First-principles data

Within r2SCAN, Br on S's site at the intrinsic stacking fault on (111) in ZnS (zinc sulphide) (#216) (charge +1) is found to have a Q_Bader(Br), site nearest the fault plane of -0.58 e, a nearest-neighbor distance of Br on the site nearest the fault plane of 2.638 angstrom, a Bader charge of Br far from the fault of -0.57 e and a shortest interatomic distance to Br at a site far from the fault of 2.634 angstrom.

A Br atom (bonded to 3 Pd of the surface) of reacted HBr (split into Br (on Pd) and H (on Pd)) on bare Pd(111) (coverage 0.95 per nm²) was studied in r2SCAN on r2SCAN+rVV10 geometries (remark: other products may be lower), where its Bader atomic charge q(Br) in the electronic ground state equals -0.25 e, its q_Bader(Br) with the core hole (hole charge included) equals 0.08 e and its increase in the adsorbate's Bader electron population with the core hole (an overestimate of the charge transfer) equals 0.67.